First-principles data

We ran r2SCAN on tetragonal Ga2 Mo2 Ti1(101) (P4/mbm, #127) (9.1 Å film) (remark: doubtful: the cells may differ in a second way, such as a distortion that only some of them made, so their differences needn't come from the stated change) and found that its work function is 4.0 eV. We ran PET-OMat-S (machine-learned potential) on substitutional Pt on the Pd site in trigonal Pd2 Sn3 Y3 (P31m, #157) (1 in 6) and found that its substitution energy is -0.5 eV. We ran HSE06+D3(BJ) on a neutral Pt-on-S antisite (site 2 of 6) in Sn3PtS6Se2 (P3m1) (36-atom cell) and found that its theoretical widest gap near the Fermi level is 1.448 eV and its theoretical gap between filled and empty levels is 1.448 eV. When monoclinic Ag1 Ga2 Pd8(110) (C2/m, #12) (3.8 Å film) is calculated with PBEsol, the density of states within about 0.2 eV of the Fermi level is 0.769 states/eV per atom. We ran r2SCAN on trigonal Ba1 Pd2 Sb2 Zr1(10-10) (P-3m1, #164) (11.8 Å film) and found that its work function is 4.1 eV. When BaIrAl2In2 (Pmc21) is calculated with r2SCAN, the mean distance from Al to its 2 nearest neighbours is 2.602 Å. When trigonal Cu2 Hf1 P2(11-20) (P-3m1, #164) (9.4 Å film) is calculated with r2SCAN, the density of states within about 0.2 eV of the Fermi level is 0.152 states/eV per atom. When the (001) surface of CaMgF4 (C2/c) (7.8 Å film) is calculated with LDA (remark: doubtful: it includes the strain energy of another functional's geometry), the surface energy is 0.9 J/m2.